MnPa6Cl15 (Fmm2)
functional: r²SCAN+U+rVV10
E_hull: 146 meV/atom
density ρ: 5.10 g/cm3
SOC-corrected formation energy: -1.765 eV per atom

In5Te3 (Cmcm)
functional: HSE06
calculated bandgap energy: 0.00 eV

CePaO4 (R-3m)
functional: r²SCAN shifted to the HSE06 gap
calculated absorption onset energy minus bandgap: 0.01 eV
absorption threshold for vertical transitions at α = 10 μm⁻¹: 2.20 eV
α at 589 nm (direct transitions only): 0.00 per μm
ideal PCE at 0.5 μm absorber thickness (direct transitions only): 18.3 %

C16H12F2N2O (P-1)
functional: r²SCAN+rVV10
formation energy: -0.17 eV per atom